aqueous equilibrium [Ti(OH)4(H2O)2] + HSO3⁻ + H⁺ ⇌ [Ti(SO3)(OH)2(H2O)2] + 2 H2O, ligand, in any protonation state: sulfite
functional: r²SCAN-D4/SMD//B3LYP-D4 with 12 explicit outer waters
remark: not checked against measurements, and ωB97M-V/SMD's mean absolute error on binding constants is 1.8 log units
logarithm of the equilibrium constant (log_10 K) at 25 °C: 6.7

the reaction CH2C* → CHC* + H* on Al-terminated θ-CuAl2(001)
functional: RPBE//rev-vdW-DF2
remark: not checked against measurements; the surface itself rearranges
reaction energy E_rxn, non-interacting separate adsorbates: 0.89 eV

α-Al2O3(0001) (hydroxylated, bridging OH: 15.3 nm⁻²), band of the O-H stretch of hydrogen-bonded OH bonded to two Al and Hf (2 modes per cell) at the reacting site after the step O-H* + HfCl4 → O-HfCl3* + HCl, 1.4 nm² cell
functional: r²SCAN+rVV10
remark: such values missed their lab check in r2SCAN+rVV10; the product may have lower forms
harmonic vibrational frequency (intensity-weighted average): 3385 1/cm
harmonic frequency with H replaced by D: 2464 1/cm

interstitial-type O defect near the boundary of non-crystalline SiO2 on non-crystalline InGaZnO4, 3.0 Å into the amorphous InGaZnO4 from interface 2, bonded to 1 In + 1 O at charge +1, bonded to 3 In at charge -2
functional: TASK
remark: one site in one model; includes a wider rearrangement of the stack; not converged with the cell's size; its depth differs with its charge; the same calculation in HSE06 missed its lab check
effective correlation energy U (negative for negative-U behavior), charge state -1: -1.38 eV

amorphous WO3 with 4.1 OH per nm² (a model of tungsten's native oxide), inhibitor layer of acetylacetone (enol) (bound by Hacac → C5H7O2* + H*), 1.46 nm² cell
functional: ωB97M-V//r²SCAN+rVV10
remark: r2SCAN+rVV10 missed its lab check on layers' densities and losses; one more molecule would fit; one patch of a glass that a learned potential made; this layer may not form
saturation density of molecules, until sites are exhausted or further molecules bind over 0.5 eV more weakly than the first: 0.7 molecules per nm²

Al1 Co1 [No. 221], substrate-free layer, 3.99 nm thick, parallel to the (110) plane, 20 atomic layers
functional: r²SCAN on rescaled PBEsol geometries
remark: this method missed its lab check on elements' work functions
workfunction ϕ: 4.93 eV

*Ta(CH3O)2(NH) → *Ta(CH3OH)(CH3O)N on ε-TaN(10-11) (N-terminated)
functional: RPBE//rev-vdW-DF2
activation energy from the adsorbed reactant: 1.90 eV

single Sb-for-Mo substitution 5.0 Å under the terminating Si plane of tetragonal MoSi2(112)
functional: BEEF-vdW on rescaled rev-vdW-DF2 geometries
remark: the same calculation in rev-vdW-DF2 missed its lab check on pure metals
formation energy of substitutional Sb at the Mo site relative to SbH3(g) − 3/2 H2(g) and Mo(s): 4.33 eV

amorphous indium gallium oxide (In:Ga = 1:1 in atomic ratio) with interstitial oxygen, at a site where it rests at charge 0 as a peroxide ion, with O bonded to Ga at 1.97 Å, In at 2.23 Å, In at 2.53 Å, and O bonded to Ga at 1.85 Å, In at 2.34 Å, Fermi level at the conduction band minimum, against ½O2
functional: DFT (r2SCAN)
remark: a learned potential made the glass; not checked against measurements, and a related check on crystals missed; a single hole may be bound too weakly; one site in one model
defect formation energy, q = -1: 0.21 eV

gaseous GaMePh⁻, singlet, anion of: methyl(phenyl)gallium
functional: ωB97X-D3(BJ)
shortest centre–ligand Ga–C bond distance: 2.087 Å
center-to-ligand d_max(Ga–C): 2.114 Å
angle C-Ga-C: 97 degrees

otherwise H-covered Si(001)-2×1, reaction H2Se(g) → SeH* + H* (dissociative adsorption) at the two atoms of one dimer (bare Si and bare Si), 2.36 nm² cell
functional: rev-vdW-DF2//r²SCAN+rVV10
remark: not checked against measurements
adsorption energy before reaction (negative if bound): -0.75 eV
energy of reaction, from isolated reactants to product: -2.65 eV

H-covered Si(001)-2×1, with its top layer of Ge, reaction H* + H* → H2(g) (recombinative desorption) at neighbouring atoms of two dimers in one row (Ge-H and Ge-H), 2.36 nm² cell
functional: RPBE//r²SCAN+rVV10
remark: r2SCAN+rVV10 missed its lab check on barriers
activation energy: 1.41 eV
activation energy of the reverse reaction starting from the adsorbed products: 0.00 eV
overall energy barrier including desorption (largest rise from any state to a later one): 1.41 eV

gas-phase reaction La(C5Me5)3 → La(C5Me5)2 + C5Me5
functional: a collision-limit estimate on ωB97M(2)//PBE0-D3(BJ)
remark: not checked against measurements; the functionals disagree widely
upper-bound log10 k(p→∞) at 200 °C, with k in s⁻¹: -9.4
upper-bound log10 k(p→∞) at 300 °C, with k in s⁻¹: -3.7
upper-bound log10 k(p→∞) at 400 °C, with k in s⁻¹: 0.4

Y-doped rutile TiO2 with 2 Y replacing Ti and 1 O vacancy per 8 formula units, lowest arrangement found, (110) film at 0% biaxial strain, space group Imm2, the ideal rutile cell's axes a ≤ b
functional: r²SCAN+rVV10
remark: not checked against measurements; for one orientation of the dopants
unit-cell edge length a: 4.746 Å
unit-cell dimension b: 4.746 Å
c: 3.143 Å
volume per formula unit: 35.20 Å³
maximum deviation of the cell angles from 90°: 6.1 degrees

TiN [Fm-3m], slip by 1/2[1-10] on (110), under 3% tensile strain along the plane's normal, counting the work against that constant stress
functional: PBEsol on r²SCAN geometries
remark: not checked against measurements
unstable stacking fault energy γ_usf with relaxation only normal to the slip plane: 1001 mJ/m²

amorphous phase of In-Ga-Zn-O with 5:1:3 cation stoichiometry, In atom (bonded to 6 O; 3.84 Å from the defect) at interstitial H (charge -1; as H on metal; nearest metals In at 1.8 Å, Zn at 1.9 Å, In at 2.7 Å, Zn at 2.8 Å and Zn at 3.6 Å)
functional: DFT (r2SCAN)
remark: such values missed their lab check, which had only other elements; a learned potential made the glass; usually not the lowest form at this charge
¹¹⁵In nuclear quadrupole coupling constant (C_Q): 247 MHz
EFG asymmetry parameter η: 0.79

gas-phase dissociative electron attachment e⁻ + SbCl2(SMe) → SbCl(SMe) + Cl⁻
functional: B2GP-PLYP-D3(BJ)//ωB97X-D3(BJ)
remark: not checked against measurements
reaction threshold energy from thermochemistry at 0 K: -0.15 eV

m-HfO2, substitutional N on the O site (NO), charge +2, spin 1/2, on the O site with 3 Hf at a mean 2.08 Å, about C1 symmetry, nucleus: O with 3 Hf at 2.06 to 2.15 Å, 2.6 Å from the atom with the most spin
functional: r²SCAN on HSE06 geometries
remark: in a test radical the isotropic part was over 25% off the all-electron value
Fermi contact hyperfine coupling a_iso of ¹⁷O: -8.42 MHz
anisotropic ¹⁷O hyperfine coupling constant b (A∥ = a + 2b): -6.17 MHz

gas-phase dissociative electron attachment e⁻ + P(NMe2)2 → P(NMe2)⁻ + NMe2
functional: CCSD(T)//ωB97X-D3(BJ)
remark: not checked against measurements
reaction threshold energy from thermochemistry at 0 K: 2.12 eV

iodine transfer from adsorbed SiI2N(C(CH3)(NCH3))(CH3) to the Ni-terminated δ-Ni2Si(100) surface (b < a < c cell) leaving adsorbed SiIN(C(CH3)(NCH3))(CH3)
functional: harmonic transition-state theory on optB88-vdW//rev-vdW-DF2
remark: the same calculation in rev-vdW-DF2 missed its lab check on barriers; an adsorbate has partly split
300 °C reverse rate constant per site at unit coverages, log10(k/s⁻¹): 3.0

interstitial-type H defect near the boundary of non-crystalline Al2O3 on non-crystalline InGa3Zn2O8, 0.6 Å into the amorphous Al2O3 from interface 1, bonded to 1 O at charge +1, bonded to 2 O at charge -1, Fermi level at the VBM of amorphous InGa3Zn2O8, against H2 molecules
functional: DFT (r2SCAN)
remark: one site in one model; not checked against measurements
formation energy (q = +1): -2.33 eV

transition state of the gas-phase ligand metathesis of NbBr5 with Al(C2H5)3 yielding Nb(C2H5)Br4 and Al(C2H5)2Br, singlet path, step 2 of 2
functional: ωB97X-D3(BJ)
r_Nb–Br (bond cleaved in the reaction): 2.83 Å
Mayer bond order of the reaction's scissile Nb–Br bond: 0.51
r_Al–C (bond cleaved in the reaction): 2.61 Å
Mayer bond order of the reaction's scissile Al–C bond: 0.11
Nb–C separation for the bond created by the reaction: 2.23 Å
niobium-carbon bond order from Mayer analysis for the bond that the reaction forms: 0.94

adsorbed Al(CH3)2 on Al/Ir-terminated IrAl(110)
functional: rev-vdW-DF2
net charge of the adsorbed species by Bader analysis: 1.03 e
adsorption-induced work function change at a coverage of one adsorbate per 1.02 nm²: -0.58 eV
highest harmonic vibrational frequency of the adsorbate: 3024 1/cm

bond scission in CH3I* yielding CH3* + I* on Si-terminated TiSi(210) (axes chosen so that b < c < a)
functional: rev-vdW-DF2
d(C–I) at the transition state for the bond being cleaved: 2.66 Å
ν_imag of the transition state (magnitude, slab frozen): 340 1/cm
net Bader charge on the adsorbate in the activated complex: -0.33 e
zero-point energy contribution to the forward activation barrier: -0.06 eV